Calculated properties

- Ag5Al2 (I4/mmm), at 2.5 GPa: OFR2 D(E) averaged from about 0.2 eV below to about 0.2 eV above EF 0.230 states/eV per atom